Computed values

rhombohedral Fe₅Ga₂Si (space group #166), ISPIN = 1 by r2SCAN → calculated density 8.54 g cm⁻³, cohesive energy E_c 3.93 eV per atom, DOS(E_F) 1.784 per eV per atom